Computed values

Task: estimate the r²SCAN result for interstitial Cd (Cdᵢ) diffusion in hexagonal zirconium boride (ZrB₂) (P6/mmm) (remark: not checked against measurements).
Answer: energy of the true interstitial above the lowest form, where it takes a host atom's site 4.73 eV